First-principles data

| Crystal | Symmetry | Theory | Calculated energy band gap [eV] |
|---|---|---|---|
| rubidium polyphosphate | P21/c | PBEsol+D3(BJ) | 5.21 |